r2SCAN run on CsMg2Hg2As3 (#47) finished: E_form = -0.5 eV atom⁻¹
PBEsol run on half-Heusler LuNiSb, at 12 GPa finished: calculated lowest direct bandgap = 1.458 eV